Computed values

| crystal | case | method | remark | transition level above valence band of 4H-SiC (+3/+2) [eV] | transition level above valence band of 4H-SiC (+2/+1) [eV] |
|---|---|---|---|---|---|
| a Si vacancy with N in place of C beside it near the interface of nitrided SiO2 on the polar faces of 4H-SiC | 3.2 Å into the 4H-SiC from interface 1, the Si face, (0001), of 4H-SiC against nitrided SiO2 | r2SCAN | one site in one model; the defect moves or rebonds away from this site; includes a wider rearrangement of the stack; its rebonding leaves an atom further out short of a bond; the same calculation in HSE06 missed its lab check | 0.04 | 0.19 |